compound & system & theory & result \\
\hline
reaction of Ir(acac)3* with O* on Ir(211) to give Ir(CH3C(O)CC(CH3)O)(acac)2* and OH* & acac: acetylacetonate & rev-vdW-DF2 & C-H distance in the transition state (breaking bond) 1.44 Å; H-O distance in the transition state (forming bond) 1.17 Å; magnitude of the transition state's imaginary frequency (rigid slab) 1127 cm-1; net Bader charge on the adsorbate in the transition state -0.56 e; zero-point correction to the forward barrier -0.15 eV \\
the reaction Ru(CH2CHCHCH2)(PhEt)* → Ru(CH2CHCHCH)(PhEt)* + H* on Ru(0001) & PhEt: ethylbenzene & rev-vdW-DF2 & C-H distance in the transition state (breaking bond) 1.54 Å; magnitude of the transition state's imaginary frequency (rigid slab) 808 cm-1; net Bader charge on the adsorbate in the transition state -0.68 e; zero-point correction to the forward barrier -0.24 eV \\
the reaction CH2NC* → CHNC* + H* on Mo(111) & - & rev-vdW-DF2 & C-H distance in the transition state (breaking bond) 1.51 Å; magnitude of the transition state's imaginary frequency (rigid slab) 964 cm-1; net Bader charge on the adsorbate in the transition state -1.64 e; zero-point correction to the forward barrier -0.14 eV \\
reaction Rh(acac)* → Rh(CH3C(O)CHC(CH2)O)* + H* on Rh(211) & acac: acetylacetonate & rev-vdW-DF2 & C-H distance in the transition state (breaking bond) 1.44 Å; magnitude of the transition state's imaginary frequency (rigid slab) 833 cm-1; net Bader charge on the adsorbate in the transition state -0.46 e; zero-point correction to the forward barrier -0.16 eV \\